Calculated properties

MeOH adsorbed on bare α-quartz SiO2(0001), closed by siloxane bridges, coverage 0.70 per nm², intact / rev-vdW-DF2//r2SCAN+rVV10 (remark: not checked against measurements) / E_ads (negative for stable adsorption) -0.24 eV
AsH₃ adsorbed on the clean MgO(100) surface, coverage 0.71 per nm², intact / r2SCAN+rVV10 (remark: not checked against measurements) / E_ads (negative for stable adsorption) -0.32 eV